Simulation summary

optB88-vdW//r²SCAN+rVV10 predicts that the reaction HfCl4 → HfCl3* + Cl* at a full inhibitor layer of CF3COOH (bound by CF3COOH → C2OF3* + O* + ½ H2; 3.4 per nm²) on clean tungsten (110) surface (1.48 nm² cell) (remark: not checked against measurements; from a constrained structure, not a true saddle) has a transition-state level, with the zero of energy at the separated reactants of -1.09 eV, an activation barrier from the adsorbed state of 0.06 eV and a change in transition-state energy on inhibition, inhibited minus uninhibited, most favourable site on each surface of 1.36 eV. rev-vdW-DF2//r²SCAN+rVV10 predicts that the reaction HfCl4 → HfCl3* + Cl* at a full inhibitor layer of butylphosphonic acid (bound by BuPO3H2 → PC4H10O3* + ½ H2; 5.7 per nm²), less one molecule per cell, on bare Ru(0001) (1.57 nm² cell) (remark: not checked against measurements; the inhibitors move aside, over an unknown barrier; the reference layer relaxed to a lower form; the top may be a constrained point on the way into the layer) has a transition-state level, with the zero of energy at the separated reactants of 1.72 eV and a change in transition-state energy on inhibition, inhibited minus uninhibited, most favourable site on each surface of 4.04 eV.